Simulation summary

| Crystal | Space group | Case | Functional | Remark | Result |
|---|---|---|---|---|---|
| ScGaAl2N4 | P-42m | (001) biaxial strain, ε = +0.5% | PET-MAD-S 1.6+D3(BJ) (machine-learned potential) | - | atomic volume 11.6 Å^3/atom |
| Hf2S | P63/mmc | - | HSE06 | without LO-TO splitting | highest Γ-point phonon frequency 326 cm⁻¹ |